We ran r2SCAN on Fe diffusion along the Σ9 (221)[1-10] symmetric tilt grain boundary in fcc Cu (remark: this method missed its lab check) and found that its energy of Fe in the substitutional position above its ground-state configuration there is 0.00 eV, its ΔE(Fe_Cu–V_Cu) vs. the lowest-energy Fe configuration there is 0.54 eV and its energy difference between the Fe interstitial or interstitialcy and the most stable state of Fe there is 0.95 eV.